| formula | space group | case | method | minimum distance between the two cobalt atoms [Å] |
|---|---|---|---|---|
| Ir<sub>8</sub>Al<sub>7</sub>Co | No. 65 | intermediate pair | r²SCAN | 4.225 |